Compound	Symmetry	Case	Method	Remark	Result
La2PdZn4Ga3	#115	neutral zinc interstitial, 30-atom cell, from the pure elements	BEEF-vdW	doubtful: it includes the strain energy of another functional's geometry	E_form 1.55 eV
TaNb2WC3	#160	neutral vacant tantalum site, 28-atom cell	MS1	-	electronic density of states near the Fermi level (within about 0.4 eV) 0.418 states/eV per atom